Simulation summary

Within r²SCAN+D3(BJ), a neutral tellurium-on-hafnium antisite defect in tetragonal NbHf2Te2 (I4/mmm, no. 139) (25-atom cell) is found to have an average nearest-neighbor outward relaxation at the defect site of 0.077 Å and a maximum change in position of a host atom of 0.212 Å. Within r2SCAN meta-GGA, a neutral Ta vacancy (site 2 of 3) in Ta3Si5C8 (Pm) (32-atom cell) is found to have an average nearest-neighbor outward relaxation at the defect site of 0.073 Å and a maximum change in position of a host atom of 0.272 Å. Within r2SCAN meta-GGA, a neutral cobalt-on-platinum antisite defect (site 2 of 5) in tetragonal Pt14CoMo (P4/mmm, no. 123) (32-atom cell) is found to have an average nearest-neighbor outward relaxation at the defect site of -0.035 Å and a maximum change in position of a host atom of 0.040 Å. Within HSE06 hybrid DFT, a neutral indium-on-gallium antisite defect (site 1 of 2) in orthorhombic ordered In0.5Ga0.5N (Amm2, no. 38) (32-atom cell) is found to have an average nearest-neighbor outward relaxation at the defect site of 0.145 Å and a maximum change in position of a host atom of 0.166 Å. Within GGA-PBEsol, a neutral sulfur vacancy in orthorhombic ordered CdS0.25Se0.25Te0.5 (Pmm2, no. 25) (32-atom cell) is found to have an average nearest-neighbor outward relaxation at the defect site of -0.201 Å and a maximum change in position of a host atom of 0.848 Å. Within r2SCAN meta-GGA, a neutral Nb vacancy (site 1 of 3) in Nb5Ru (P4/mmm) (24-atom cell) is found to have an average nearest-neighbor outward relaxation at the defect site of -0.045 Å and a maximum change in position of a host atom of 0.055 Å. Within r2SCAN meta-GGA, a neutral titanium-on-gallium antisite defect in tetragonal Ga2InTi5 (I4/mcm, no. 140) (32-atom cell) is found to have an average nearest-neighbor outward relaxation at the defect site of 0.013 Å and a maximum change in position of a host atom of 0.082 Å. A neutral Ta vacancy (site 2 of 3) in Ta3CrAl2C2 (P3m1) (32-atom cell) was studied in r2SCAN meta-GGA, where its average nearest-neighbor outward relaxation at the defect site equals -0.016 Å and its maximum change in position of a host atom equals 0.093 Å. Within r2SCAN meta-GGA, a neutral Ga-on-In antisite (next to 3 As and 1 P) in In3Ga4PAs6 (P1) (28-atom cell) is found to have an average nearest-neighbor outward relaxation at the defect site of -0.138 Å and a maximum change in position of a host atom of 0.147 Å. Within r2SCAN meta-GGA, a neutral oxygen vacancy in orthorhombic Zr6N2O (Pnnm, no. 58) (36-atom cell) is found to have an average nearest-neighbor outward relaxation at the defect site of 0.052 Å and a maximum change in position of a host atom of 0.068 Å. Within r2SCAN meta-GGA, a neutral Sr-on-Pt antisite (4-fold site) in Sr2Pt3PdSi4 (P-4m2) (30-atom cell) is found to have an average nearest-neighbor outward relaxation at the defect site of 0.370 Å and a maximum change in position of a host atom of 0.370 Å. Within r2SCAN meta-GGA, a neutral Ta vacancy in TaW2Mo (Immm) (36-atom cell) is found to have an average nearest-neighbor outward relaxation at the defect site of -0.042 Å and a maximum change in position of a host atom of 0.046 Å. A neutral Sn-on-Ta antisite in TaFe2Sn (Fm-3m) (32-atom cell) was studied in r2SCAN meta-GGA (remark: not the ground state), where its average nearest-neighbor outward relaxation at the defect site equals -0.043 Å and its maximum change in position of a host atom equals 0.085 Å. Within r2SCAN meta-GGA, a neutral calcium vacancy (site 2 of 2) in monoclinic TaHfCa2N4 (P2/m, no. 10) (32-atom cell) is found to have an average nearest-neighbor outward relaxation at the defect site of 0.065 Å and a maximum change in position of a host atom of 0.097 Å. A neutral mercury vacancy in monoclinic ordered Hg0.25Zn0.75S0.75Te0.25 (Cm, no. 8) (32-atom cell) was studied in r2SCAN meta-GGA, where its average nearest-neighbor outward relaxation at the defect site equals -0.271 Å and its maximum change in position of a host atom equals 0.499 Å. Within r2SCAN meta-GGA, a neutral Y vacancy in Y3CuAl3Ge2 (P31m) (27-atom cell) is found to have an average nearest-neighbor outward relaxation at the defect site of -0.037 Å and a maximum change in position of a host atom of 0.081 Å. A neutral barium-on-uranium antisite defect in monoclinic UCaBa2O6 (P21/c, no. 14) (40-atom cell) was studied in GGA-PBEsol, where its average nearest-neighbor outward relaxation at the defect site equals 0.196 Å and its maximum change in position of a host atom equals 0.258 Å. A neutral germanium vacancy in orthorhombic Cu5Pt2Ge (Pbam, no. 55) (32-atom cell) was studied in r2SCAN meta-GGA, where its average nearest-neighbor outward relaxation at the defect site equals -0.045 Å and its maximum change in position of a host atom equals 0.108 Å. A neutral phosphorus-on-gallium antisite defect (site 3 of 4) in monoclinic Ga4BNP4 (Cm, no. 8) (30-atom cell) was studied in r2SCAN meta-GGA, where its average nearest-neighbor outward relaxation at the defect site equals -0.018 Å and its maximum change in position of a host atom equals 0.267 Å. A neutral arsenic-on-phosphorus antisite defect (next to 3 Al and 1 In) in monoclinic ordered In0.5Al0.5P0.375As0.625 (Cm, no. 8) (32-atom cell) was studied in HSE06 hybrid DFT, where its average nearest-neighbor outward relaxation at the defect site equals 0.060 Å and its maximum change in position of a host atom equals 0.067 Å. Within r2SCAN meta-GGA, a neutral gallium vacancy in monoclinic Ga2In4As5Sb (P2, no. 3) (24-atom cell) is found to have an average nearest-neighbor outward relaxation at the defect site of -0.114 Å and a maximum change in position of a host atom of 0.160 Å. Within r2SCAN meta-GGA, a neutral tin vacancy (site 2 of 2) in monoclinic SnLi2S3 (C2/c, no. 15) (24-atom cell) is found to have an average nearest-neighbor outward relaxation at the defect site of 0.018 Å and a maximum change in position of a host atom of 0.187 Å. A neutral aluminum vacancy in hexagonal Al3NiNb2 (P63/mmc, no. 194) (36-atom cell) was studied in r2SCAN meta-GGA, where its average nearest-neighbor outward relaxation at the defect site equals -0.028 Å and its maximum change in position of a host atom equals 0.138 Å. Within r2SCAN meta-GGA, a neutral N vacancy (next to 2 Ge, 1 Hf and 1 Si) in HfGe3Si2N8 (R3m) (28-atom cell) is found to have an average nearest-neighbor outward relaxation at the defect site of -0.065 Å and a maximum change in position of a host atom of 0.301 Å. A neutral Hf-on-In antisite (next to 4 Hf, 4 In and 4 Sc) in Sc2HfIn3 (P4/mmm) (24-atom cell) was studied in r2SCAN meta-GGA, where its average nearest-neighbor outward relaxation at the defect site equals -0.012 Å and its maximum change in position of a host atom equals 0.032 Å. Within r2SCAN meta-GGA, a neutral sulfur vacancy (6-fold site) in hexagonal VNbNa2S4 (P-6m2, no. 187) (32-atom cell) is found to have an average nearest-neighbor outward relaxation at the defect site of -0.033 Å and a maximum change in position of a host atom of 0.035 Å. Within r2SCAN meta-GGA, a neutral Ti vacancy (13-fold site) in Ti4FeZn (P4/mmm) (24-atom cell) is found to have an average nearest-neighbor outward relaxation at the defect site of -0.005 Å and a maximum change in position of a host atom of 0.172 Å. Within r2SCAN meta-GGA, a neutral ruthenium vacancy in tetragonal Al4Co2CuRu (I4/mmm, no. 139) (32-atom cell) is found to have an average nearest-neighbor outward relaxation at the defect site of 0.000 Å and a maximum change in position of a host atom of 0.034 Å. A neutral antimony vacancy (8-fold site) in rhombohedral Mg4RbSb3 (R-3m, no. 166) (32-atom cell) was studied in r2SCAN meta-GGA, where its average nearest-neighbor outward relaxation at the defect site equals -0.085 Å and its maximum change in position of a host atom equals 0.164 Å. A neutral boron-on-aluminum antisite defect in hexagonal Al2Fe6B (P-62m, no. 189) (27-atom cell) was studied in r2SCAN meta-GGA, where its average nearest-neighbor outward relaxation at the defect site equals -0.181 Å and its maximum change in position of a host atom equals 0.248 Å. Within r2SCAN meta-GGA, a neutral aluminum-on-platinum antisite defect in rhombohedral Al4NiPtCo2 (R-3m, no. 166) (32-atom cell) is found to have an average nearest-neighbor outward relaxation at the defect site of -0.003 Å and a maximum change in position of a host atom of 0.048 Å. Within r2SCAN meta-GGA, a neutral Au-on-Zn antisite (site 1 of 3) in Ba2Au3Zn4Ge (P-4m2) (30-atom cell) is found to have an average nearest-neighbor outward relaxation at the defect site of 0.148 Å and a maximum change in position of a host atom of 0.149 Å.